When a surface O atom (bonded to 3 Ru, and to Hf of the adsorbate; 0.2 Å above the adsorbate-free surface's top heavy atom) beside intact adsorbed HfCl4 on Ru(0001) slab with an ordered (2×2) overlayer of O adatoms in threefold hcp positions (¼ monolayer) (surface concentration Γ = 0.99 nm⁻²) is calculated with RPBE ΔSCF on r2SCAN+rVV10 geometries (remark: its lab check passed, but had no case like this), the O 1s core-level binding energy relative to E$_{F}$ (calibrated against one experimental peak) is 530.82 eV. We ran HSE06-D3(BJ)//r2SCAN+rVV10 on the reaction Ni* + NMe3(g) → Ni(NMe3)* at a top Ni atom (originally bonded to 5 Cl) on NiCl$_{2}$ (10$\bar{1}$4) surface (simulation cell with a 1.44 nm² cross-section parallel to the surface) (remark: not checked against measurements) and found that its reaction energy of ligand uptake is -1.17 eV. When Ti on Ga's site at the threading edge (a-type) dislocation in hexagonal GaN (space group P6$_{3}$mc) (Burgers vector 1/3⟨11-20⟩, line along [0001], glide plane (1-100), core structure: 5/7 ring, one defect per 10.4 Å of line) is calculated with DFT-r2SCAN, the d$_{min}$(Ti–X) in bulk, X = any neighboring atom, charge state +1 is 1.93 Å and the Lowdin charge of Ti, bulk defect in charge state +1 is 1.34 e. When oxygen vacancy, low-density amorphous InGaZnO$_{4}$, 4.75 g/cc (168-atom supercell, sample 5) is calculated with DFT-r2SCAN (remark: a learned potential made the glass; not checked against measurements), the average energy across every O site after local relaxation only, relative to the most stable form found, +2 charge state is 1.51 eV and the SD of the energy distribution over all O sites, charge +2, each site only locally relaxed is 0.81 eV. When Mg substituting for Ga paired with O substituting for N at the 180° domain wall on (10$\bar{1}$0) in wurtzite GaN (zigzag 180° wall of IDB* type, supercell charge 0, defect coordinates (0.333, 0.667, 0), (-0.333, 0.333, 0) in the cell of the non-polar parent, A = 99 Å² per defect) is calculated with HSE06 on r2SCAN+rVV10 geometries (remark: not checked against measurements), the E$_{bind}$ (defect–wall, positive when attractive) is 0.294 eV and the defect energy offset between the two domains, magnitude is 0.000 eV. When interstitial O in amorphous Ga-Zn oxide (Ga:Zn = 5:1) (at a site where it rests at charge 0 as a peroxide ion, with O bonded to Ga at 1.93 Å, Ga at 1.95 Å, and O bonded to Ga at 2.02 Å, Ga at 2.04 Å) is calculated with HISS (remark: a learned potential made the glass; not checked against measurements, and a related check on crystals missed; a single hole may be bound too weakly; one site in one model; includes a lasting rearrangement of the glass), the effective U parameter (correlation energy) is -0.52 eV. We ran harmonic transition-state theory on r2SCAN+rVV10//rev-vdW-DF2 on the reaction Mo(acac)* → Mo(CH3C(O)CHC(CH2)O)* + H* on Mo(111) (acac: acetylacetonate) (remark: the same calculation in rev-vdW-DF2 missed its lab check on barriers) and found that its log10(k$_{1}$/s⁻¹), forward step, T = 200 °C is 9.3, its log10(k$_{1}$/s⁻¹), forward step, T = 300 °C is 9.9, its log10(k$_{1}$/s⁻¹), forward step, T = 400 °C is 10.3 and its log10 of the reverse rate constant in s⁻¹ at 300 °C, per site at unit coverages is 2.9. When the reaction Ru(tmm)(CO)3 → Ru(tmm)(CO)2* + CO (Ru(tmm)(CO)3 = tricarbonyl(trimethylenemethane)ruthenium) at a full inhibitor layer of butylphosphonic acid (bound by BuPO3H2 + OH* → PC4H10O3* + H2O; 3.3 per nm²), less one molecule per cell, on amorphous HfO2 with 6.7 OH per nm² (1.19 nm² cell, gas at 10 Pa) is calculated with transition-state theory on HSE06-D3(BJ)//r2SCAN+rVV10 (remark: not checked against measurements; an unconfirmed saddle; one patch of a glass that a learned potential made; with estimated vibrations), the log10(net TOF / s⁻¹) at 150 °C, without competing reactions is -17.0, the log10(net TOF / s⁻¹) at 250 °C, without competing reactions is -13.8 and the log10(net TOF / s⁻¹) at 350 °C, without competing reactions is -11.7. We ran optB88-vdW//rev-vdW-DF2 on the reaction AlCpI* → AlI* + (Cp)* on Al-terminated θ-CuAl2(001) (remark: this method puts whole depositions too far uphill) and found that its ΔE of reaction with adsorbates at infinite separation is 0.00 eV. When the H–C complex (H$_{i}$–C$_{Si}$) in 4H-SiC (space group P6$_{3}$mc) (4H polytype, charge +1, Cs symmetry, local vibrational mode: the 4th highest of 6, in a phonon gap) is calculated with DFT-r2SCAN (remark: its lab check passed, but had no case like this), the ν$_{harm}$ is 663 cm^-1, the harmonic LVM frequency ω after D-for-H substitution at the defect is 650 cm^-1, the harmonic frequency with ¹³C substituted for ¹²C at the defect C atom is 661 cm^-1 and the harmonic frequency with ¹³C replacing one ¹²C atom 1.09 Å from the defect's H is 650 cm^-1. When Zr on Ge's site in GeSi3 (space group P-4m2) (an ordered alloy, in the growth that favours it most, with chemical potentials relative to the elements of -1.99 eV for Zr and 0 eV for Ge) is calculated with r2SCAN with HSE06 band edges (remark: not checked against measurements), the formation energy in the 0 charge state with the Fermi level at the valence band maximum is 4.18 eV, the formation energy in the -2 charge state with the Fermi level at the valence band maximum is 6.92 eV and the defect formation energy E^f for a mid-gap Fermi level is 4.18 eV. When Pca21-phase ZrO$_{2}$ containing Ge on 12.5% of the cation sites, the dopants grouped on adjacent sites (zero stress, Zr$_{28}$Ge$_{4}$O$_{64}$ supercell, single domain, axis 1 ∥ long axis, axis 3 ∥ P (fluorite reference)) is calculated with DFT (LDA) (remark: not checked against measurements; uncertain, as one strain is very soft), the piezoelectric coefficient d$_{33}$ is -4.2 pm/V, the piezoelectric coefficient d$_{31}$ is -1.0 pm/V, the piezoelectric coefficient d$_{32}$ is -3.0 pm/V, the piezoelectric coefficient d$_{15}$ is -4.8 pm/V and the piezoelectric coefficient d$_{24}$ is 9.6 pm/V. When SiCl$_{4}$/NiAl(110), clean surface (molecular adsorption, coverage 1.08 nm⁻²) is calculated with r2SCAN+rVV10 (remark: at best metastable, as a reacted form is lower in r2SCAN+rVV10), the deformation energy of the substrate is 0.00 eV, the energy cost of distorting the adsorbate from its free geometry to its adsorbed geometry is 0.00 eV, the interaction energy of the deformed adsorbate and surface is -0.37 eV, the nonlocal dispersion contribution to the adsorption energy is -0.28 eV, the zero-point vibrational energy difference upon adsorption is 0.01 eV and the highest harmonic ν̃ of the adsorbate is 616 cm^-1. We ran ωB97M-V//ωB97X-D3(BJ) on the fragmentation of gas-phase Rh(CO)$_{4}$⁺ to CO⁺ and neutral Rh(CO)$_{3}$ (remark: not checked against measurements) and found that its reaction energy for dissociation at 0 K is 8.63 eV. We ran rev-vdW-DF2 on loss of one I atom from adsorbed SiIOCH(CH$_{3}$)$_{2}$ to the surface, forming SiOCH(CH$_{3}$)$_{2}$* and I*, on Si-terminated TiSi$_{2}$ (C54) (111) (remark: this method missed its lab check; no saddle, as the path falls straight to the products) and found that its E$_{a}$ along the proposed path (from the adsorbed reactant) is 0.31 eV. When the gas-phase dissociative electron attachment e⁻ + Zn(MeCp)2 → Zn(MeCp) + MeCp⁻ is calculated with PBE0-D3(BJ)//ωB97X-D3(BJ) (remark: not checked against measurements), the thermochemical threshold at 0 K is 0.88 eV. When substitutional Ga on the Zn site at the 180° domain wall lying in the (21$\bar{3}$0) plane of wurtzite ZnO (IDB* model, kink interval 2½ cells, step mechanism: kink motion, charge: +1, wall area per defect: 89 Å²) is calculated with PBEsol on r2SCAN+rVV10 geometries (remark: not checked against measurements; uncorrected for its images' field, which can attract the wall), the E$_{bind}$ (defect–wall, positive when attractive) is 0.081 eV and the defect energy offset between the two domains, magnitude is 0.001 eV. When an isolated pair of neutral Ti atoms (lowest electronic state found, spin-unrestricted) is calculated with scalar-relativistic r2SCAN, the ⟨S**2⟩ at r = 1.8 Å is 2.01. When the reaction Al(N(CH3)2)3* + RhCl(PF3)2* → Al(N(CH3)2)3Cl* + Rh(PF3)2* on Al/Rh-terminated RhAl(110) is calculated with RPBE//rev-vdW-DF2 (remark: this method puts whole depositions too far uphill), the ΔE of reaction with adsorbates at infinite separation is -0.21 eV. We ran ωB97X-D3(BJ) on gaseous MoO2ClI⁻ (doublet, anion of: chloroiododioxomolybdenum) and found that its angle O-Mo-O is 117 deg. When a Zn atom (with a share of the trapped electrons; neighbours O at 1.98, 2.04 and 2.06 Å; nearest metal In at 2.61 Å; 3.67 Å from the defect) at an O vacancy holding one H (charge -1; as H on metal; the missing O was bonded to 3 In and 1 Zn; nearest metals In at 2.2 Å, In at 2.2 Å, Zn at 2.3 Å, In at 2.3 Å and Ga at 3.2 Å) in a-InGaZnO (In:Ga:Zn = 4:2:3) is calculated with HSE06 on r2SCAN geometries (remark: such values missed their lab check; a learned potential made the glass; it may ionize in a larger cell; metals trap two of the electrons, and in HSE06 such forms are almost never as stable as charge +1), the ⁶⁷Zn quadrupole coupling constant (C_Q) is 14.7 MHz and the η (EFG) is 0.56. We ran ωB97X-D3(BJ) on the vapor-phase conversion of RhCl(PF₃)₂ into RhH(NH₂)Cl(PF₃)₂ via NH₃ oxidative addition and found that its Hirshfeld partial charge on Rh in the reaction product is 0.25 e. When a surface Zr atom (bonded to 7 O, and to Cl of the adsorbate; 1.1 Å below the adsorbate-free surface's top heavy atom) beside reacted Si(nPr)Cl3 (split into C3H7Cl2Si (on O and Zr) and Cl (on Zr)) on hydroxyl-covered monoclinic ZrO$_{2}$($\bar{1}$11) with a bridging OH density of 4.5 × 10¹⁴ cm⁻² (surface concentration Γ = 0.75 nm⁻²) is calculated with r2SCAN on r2SCAN+rVV10 geometries (remark: other products may be lower), the ground-state q$_{Bader}$(Zr) is 2.69 e and the q$_{Bader}$(Zr) with the core hole (hole charge included) is 2.71 e. We ran RPBE on r2SCAN geometries on a substitutional Al atom in cubic Rh (space group Fm$\bar{3}$m) (remark: not checked against measurements) and found that its E$_{sol}$(Al) vs. bulk Al is -1.85 eV.